Calculated properties

Task: estimate the DFT-PBEsol result for the neutral Pt self-interstitial in trigonal SrPt2O6 (space group No. 162) (supercell of 27 atoms).
Answer: density of states within about 0.4 eV of the Fermi level 0.452 states/eV per atom

Task: estimate the DFT-HSE06 result for NbWSi2C4 (space group P3m1).
Answer: density of states within about 0.2 eV of the Fermi level 0.249 states/eV per atom

Task: estimate the DFT-PBEsol result for a neutral Yb-on-Ni antisite defect in cubic YbNiSb (space group No. 216) (supercell of 24 atoms) (remark: doubtful).
Answer: density of states within about 0.4 eV of the Fermi level 4.700 states/eV per atom and net spin moment of the cell 1.557 μB

Q: What does rVV10 give for a sheet of trigonal ordered In0.5Ga0.5Se0.5Te0.5 (space group No. 156) (1-layer slab) (remark: doubtful)?
A: The electron affinity is 5.14 eV.